DFT results

Q: What does HSE give for BaAs2 in C2/c?
A: The bulk modulus K is 45 GPa.

Q: What does MACE-MPA-0 (machine-learned potential) give for Hg2Sn2As3Sb in C2?
A: The bulk modulus K is 33 GPa.

Task: estimate the GGA-PBEsol result for monoclinic Fe$_{8}$Co$_{3}$Ni in C2/m, monoclinic.
Answer: density 8.534 g/cm³, average distance from each atom to its closest neighbor 2.423 Å, a 7.914 Å, unit-cell parameter b 7.911 Å, c-axis length 4.680 Å and β angle of the conventional unit cell 115.0 deg

Task: estimate the r²SCAN+D4 result for tetragonal Al$_{2}$Se$_{5}$ in I4/m, tetragonal.
Answer: theoretical band gap E$_{g}$ 1.91 eV

Q: What does r²SCAN give for monoclinic PbSnSTe in P2/m, monoclinic?
A: The mean nearest-neighbour (NN) distance of sulfur for a coordination number of 6 is 2.984 Å.

Task: estimate the HSE result for cubic TiIrAgGa in F$\bar{4}$3m, cubic (in the TiIrCuGa lattice).
Answer: theoretical band gap E$_{g}$ 0.00 eV

Q: What does r²SCAN give for orthorhombic KIn$_{2}$ in Imma, orthorhombic (remark: without LO-TO splitting)?
A: The top zone-centre optical mode is 131 cm⁻¹.

Task: estimate the PBEsol+D3(BJ) result for orthorhombic CsRbLi$_{4}$AsP in Pmm2, orthorhombic.
Answer: ω$_{max}$(Γ) of the simulation cell 497.2 cm⁻¹